DFT results

- rhombohedral ZrSn2SiO6 (R3, No. 146): r2SCAN+rVV10 volume 15.2 Å3/atom
- PdNO2Br6 (Cmmm), at 1.5 GPa: HSE06+D3(BJ) volume 23.6 Å3/atom